Calculated properties

Task: estimate the RPBE-D3//r2SCAN+rVV10 result for ClF3/Si(100)-(2×1)-H (one H bonded to each dimer atom) (coverage 0.85 per nm², reacted: split into Cl (on Si) and 3 × F (on Si), 3 Cl-F bonds opened) (remark: not checked against measurements; other products may be lower).
Answer: reaction energy for chemisorption from the gas, with reaction at the surface (negative = exothermic) -10.01 eV

Task: estimate the rev-vdW-DF2//r2SCAN+rVV10 result for CF2 on amorphous HfO2 with 6.7 OH/nm² (coverage 0.84 per nm², reacted: CHF2 (with H from the surface, on Hf and O)) (remark: not checked against measurements; one small patch, and a learned potential made the glass; other products may be lower).
Answer: reaction energy for chemisorption from the gas, with reaction at the surface (negative = exothermic) -2.83 eV

Task: estimate the HSE06-D3//r2SCAN+rVV10 result for SF4 adsorbed on α-cristobalite SiO2(101) with 2.4 –OSi(CH3)3 and 2.4 –OH per nm² (coverage 0.61 per nm², reacted: split into CH3SF3 (with CH3 from the surface, unbound) and F (on Si), 1 S-F bond opened) (remark: not checked against measurements; one of several forms of this termination; other products may be lower).
Answer: reaction energy for chemisorption from the gas, with reaction at the surface (negative = exothermic) -2.42 eV

Task: estimate the r2SCAN+rVV10 result for SiH4 adsorbed on bare wurtzite ZnO(10-10) (coverage 0.75 per nm², reacted: split into SiH3 (on O) and H (on Zn), 1 Si-H bond opened) (remark: not checked against measurements; other products may be lower).
Answer: reaction energy for chemisorption from the gas, with reaction at the surface (negative = exothermic) -1.67 eV

Q: What does RPBE-D3//r2SCAN+rVV10 give for HCl adsorption on OH- and H-covered Ge(100)-2×1, one OH and one H per dimer, all OH on the same side of the row (coverage 0.78 per nm², reacted: split into Cl (on Ge) and OH2 (with OH from the surface, unbound), 1 Cl-H bond opened) (remark: not checked against measurements; other products may be lower)?
A: The reaction energy for chemisorption from the gas, with reaction at the surface (negative = exothermic) is -1.18 eV.

Task: estimate the vdW-DF2 result for GaEt3 adsorbed on bare W(110) (coverage 0.88 per nm², reacted: split into GaC4H10 (on W) and C2H5 (on W), 1 Ga-C bond opened) (remark: the same calculation in r2SCAN+rVV10 missed its lab check; other products may be lower).
Answer: reaction energy for chemisorption from the gas, with reaction at the surface (negative = exothermic) -1.67 eV

Q: What does ωB97M-V//r2SCAN+rVV10 give for GaMe3 adsorbed on bare α-Al2O3(0001) (coverage 0.73 per nm², reacted: split into GaCH3 (on O) and 2 × CH3 (on Al), 2 Ga-C bonds opened) (remark: not checked against measurements; other products may be lower)?
A: The reaction energy for chemisorption from the gas, with reaction at the surface (negative = exothermic) is -2.95 eV.

Task: estimate the HSE06-D3//r2SCAN+rVV10 result for H2O2 adsorbate on the (110) face of chlorinated rutile TiO2, 2.6 terminal Cl/nm² and 2.6 bridging Cl/nm² (coverage 0.87 per nm², reacted: split into OH (on Ti) and OH (on Cl), 1 O-O bond opened) (remark: not checked against measurements; depends on the slab's thickness; other products may be lower).
Answer: reaction energy for chemisorption from the gas, with reaction at the surface (negative = exothermic) -2.01 eV

Q: What does rev-vdW-DF2//r2SCAN+rVV10 give for CH3COOH/AlN(10-10) (clean surface) (coverage 1.08 per nm², reacted: split into C2H3O2 (on Al) and H (on N), 1 O-H bond opened) (remark: not checked against measurements; other products may be lower)?
A: The reaction energy for chemisorption from the gas, with reaction at the surface (negative = exothermic) is -4.39 eV.

Q: What does vdW-DF2 give for SiMeCl3 adsorbed on bare Ru(0001) (coverage 0.99 per nm², reacted: split into SiCH3Cl2 (on Ru) and Cl (on Ru), 1 Si-Cl bond opened) (remark: the same calculation in r2SCAN+rVV10 missed its lab check; other products may be lower)?
A: The reaction energy for chemisorption from the gas, with reaction at the surface (negative = exothermic) is -1.81 eV.

Task: estimate the HSE06-D3//r2SCAN+rVV10 result for ZnEt2 adsorbed on Si0.5Ge0.5(100)-(2×1), with one Cl on each dimer atom (coverage 0.82 per nm², reacted: split into ZnC2H5Cl (with Cl from the surface, on Cl) and C2H5 (on Ge), 1 Zn-C bond opened) (remark: not checked against measurements; one random arrangement of the alloy; other products may be lower).
Answer: reaction energy for chemisorption from the gas, with reaction at the surface (negative = exothermic) -1.70 eV